| Crystal | Symmetry | Case | Theory | Remark | Result |
|---|---|---|---|---|---|
| Co at the Σ5 (001) twist grain boundary in fcc Rh | - | 0.72 nm² per solute atom | RPBE | only its sign in r2SCAN was checked against measurements | Rice-Wang ΔW_sep per solute, most favorable free-surface site on either side of the fracture (< 0 embrittling) 0.09 eV |
| cyclo[C(CH2)CHCHCHCH]* + O* → cyclo[C(CH)CHCHCHCH]* + OH* on Ir(111) | - | - | rev-vdW-DF2 | not checked against measurements | reaction energy with each species adsorbed separately 0.85 eV |
| free pair of neutral chromium and tantalum atoms | - | head-on approach along the lowest potential curve found, at the stated c.m. energy | scalar-relativistic Hartree-Fock | not checked against measurements; lacks spin-orbit coupling, which matters here | internuclear separation at closest approach for E = 3 eV 1.959 Å; internuclear separation at closest approach for E = 10 eV 1.587 Å; internuclear separation at closest approach for E = 30 eV 1.308 Å; internuclear separation at closest approach for E = 100 eV 1.049 Å |
| gaseous ScCp3⁺ | - | doublet, cation of: tris(cyclopentadienyl)scandium | ωB97X-D3(BJ) | - | ZPE 6.961 eV |
| isolated slab with 5 metal-atom layers built from bulk non-polar Pbcn ZrO2 in the (011) orientation | - | Miller indices referred to a 5.0 × 5.6 × 5.2 Å cell, clean surface | r2SCAN+rVV10 | this method missed its lab check; the Pbcn crystal isn't quite a minimum; it may have no barrier to the lower form; only metastable | percent change in the distance between cation planes 1 and 2 with respect to the bulk (counting inward from each surface and averaging the two) -7.0 %; percent change in the distance between cation planes 2 and 3 with respect to the bulk (counting inward from each surface and averaging the two) 1.8 % |
| the aqueous cleavage of the Si-O bond of Si(OH)2F-OSi(OH)3 (a cluster model of SiO2) by water (helped by ethylenediamine) | - | 3 further explicit waters, etchant at 1 mol/L, an alternative to the lowest path found, associative path | r2SCAN-D4/SMD//B3LYP-D4 | this method missed its lab check | largest free energy barrier at 25 °C measured from the reactants or any preceding minimum 48.3 kJ mol⁻¹ |
| unsupported 5-cation-layer (111) slab cleaved from ferroelectric o-Hf0.5Zr0.5O2 (Pca21) | - | c as the polar axis, Hf and Zr alternating plane by plane, 1 O removed from each face of the 45 Å² slab cell with 2 F added for each one | r2SCAN+rVV10 | not checked against measurements | effective CN in cation plane 1, counted from the surface toward which the polarization points 5.8; effective CN in cation plane 2, counted from the surface toward which the polarization points 6.7; effective CN in cation plane 3, counted from the surface toward which the polarization points 6.5; effective CN in cation plane 4, counted from the surface toward which the polarization points 6.5; effective CN in cation plane 5, counted from the surface toward which the polarization points 5.7 |
| [Hg(OH)3]⁻(aq) | - | T-shaped, singlet | B3LYP-D4/C-PCM with no outer waters | - | highest harmonic frequency 3797 cm^-1 |
| Ga0.75Sc0.25N with 8.33% cation-site Gd doping in the layered-hexagonal (h-BN-type) phase, layers held planar | - | zero pressure, one Ga32Sc12Gd4N48 SQS | r2SCAN | not checked against measurements | total energy difference with respect to the wurtzite phase 239.3 meV per formula unit |
| the gas-phase dissociative electron attachment e⁻ + LuOCl → LuO⁻ + Cl | - | - | CCSD(T)//ωB97X-D3(BJ) | not checked against measurements | thermochemical reaction threshold ΔE(0 K) 2.77 eV |
| SiGe (F-43m) with P on 6.25% of the Si sites (1.5×10²¹ cm⁻³) | - | ordered alloy, periodic array of neutral dopants, at the undoped r2SCAN lattice, no spin-orbit coupling | LAK on r2SCAN geometries | the same calculation in HSE06 missed its lab check; the sampled k-points may miss some valleys | Drude effective mass of the pure host with as many conduction electrons on a homogeneous positive background 0.406 m₀; unscreened plasma energy ħω_p of the undoped host at the same electron density in jellium 2.23 eV |
| beta-silicon nitride | - | interstitial Au atom (Au_i), charge -2, spin 1/2, about Cs symmetry, nucleus: Si with 4 N at 1.74 to 1.79 Å, 2.92 Å from the atom with the most spin | r2SCAN on HSE06 geometries | this charge is never the stable one | atomic spin population (Voronoi partitioning) 0.005 electrons |
| reaction H2* → 2 H* on Ru(0001) precovered with 2.5 chd per nm² | - | 1.59 nm² cell, chd: 1,3-cyclohexadiene | RPBE//rev-vdW-DF2 | an adsorbed state may be short-lived | Ea from the adsorbed reactant 0.02 eV |
| CH2OH* dissociation to CH2* + OH* on Mo3Si(110)-Si | - | - | r2SCAN+rVV10//rev-vdW-DF2 | the same calculation in rev-vdW-DF2 missed its lab check | Ea from the adsorbed reactant 0.58 eV |
| CsCl-type AgSc | - | relaxed using the r2SCAN functional | PBEsol + Boltzmann transport with a constant mean free path | not checked against measurements | transverse ordinary magnetoresistance Δρ/ρ0 (three-axis mean, B × mean free path = 100 T·nm) 0.97 %; transverse ordinary magnetoresistance Δρ/ρ0 (three-axis mean, B × mean free path = 1000 T·nm) 22 %; orbital magnetoresistance with field parallel to current (average of three axes, B times mean free path = 100 T nm) 0.42 %; orbital magnetoresistance with field parallel to current (average of three axes, B times mean free path = 1000 T nm) 7.8 % |
| gas-phase reaction InBr3(PMe3) → InBr3 + PMe3 | - | - | ωB97M-V//PBE0-D3(BJ) | this method missed its lab check | BDE_298 134.0 kJ mol⁻¹; ΔGr at 298 K and 1 bar 88 kJ mol⁻¹; ΔGr at 500 K and 1 bar 54 kJ mol⁻¹; ΔGr at 700 K and 1 bar 20 kJ mol⁻¹ |
| free pair of neutral iron and tellurium atoms | - | pair energy minus the sum of the isolated-atom energies, lowest state found | scalar-relativistic r2SCAN | not checked against measurements | V(r = 0.7 Å) 644.5 eV; V(r = 0.8 Å) 397.6 eV; V(r = 0.9 Å) 252.9 eV; V(r = 1 Å) 162.3 eV; V(r = 1.1 Å) 102.4 eV; V(r = 1.2 Å) 65.37 eV |
| gaseous SbH2(NH2) | - | name: amidodihydridoantimony | ωB97M-V without VV10//ωB97X-D3(BJ) | not checked against measurements | mean static electronic polarizability volume α′ 8.01 Å^3 |
| gas-phase reaction BHCl2 → BHCl + Cl | - | - | r2SCAN-D4//PBE0-D3(BJ) | not checked against measurements | BDE_298 498.5 kJ mol⁻¹ |
| Ruddlesden-Popper phase Sr3Ti2O7 | - | I4/mmm film, (001) orientation, biaxial strain of -1%, a ≤ b along the ideal Ruddlesden-Popper axes | PBEsol | the same calculation in r2SCAN+rVV10 missed its lab check; r2SCAN+rVV10 missed a lab check of how strain shifts anatase's soft mode | ω_soft (E ∥ a) 136 cm^-1; soft-mode frequency ωs in the b direction 136 cm^-1; frequency of the c-polarised soft phonon 188 cm^-1; soft-mode fraction of the ionic dielectric constant along a 0.34; soft-mode fraction of the ionic dielectric constant along b 0.34; fractional soft-mode contribution to ε_ion along c 0.39 |
| titanium disilicide (TiSi2) | Fddd | free-standing wire, 0.95 nm across and running along [100],, bulk lattice parameters ordered a < b < c, periodic unit Ti8Si16 with 24 atoms | r2SCAN | partly reconstructed from the ideal cut; magnetic here, unlike the bulk, perhaps spuriously | mean bond-length relaxation (d_relaxed − d_ideal)/d_ideal from the ideal cut 0.2 %; maximum transverse internuclear separation d_max in the wire 8.1 Å |
| gas-phase dissociative electron attachment e⁻ + SnCl3(NEtMe) → SnCl3 + NEtMe⁻ | - | - | PBE0-D3(BJ)//ωB97X-D3(BJ) | not checked against measurements | thermochemical reaction threshold ΔE(0 K) 1.84 eV |
| beta-gallia | C2/m | Cr replacing Ga (Cr_Ga), charge +2, spin 1/2, on the Ga site with 4 O at a mean 1.84 Å, about Cs symmetry, nucleus: Ga with 6 O at 1.90 to 2.14 Å, 3.33 Å from the atom with the most spin | PBEsol on HSE06 geometries | - | ⁶⁹Ga quadrupole coupling constant -10.4 MHz; atomic spin population (Voronoi partitioning) 0.002 electrons |
| a single Au adatom on Mo(110) | - | unreacted with the surface | r2SCAN+rVV10 | this method missed its lab check | binding energy relative to the free atom (positive = bound) 4.14 eV |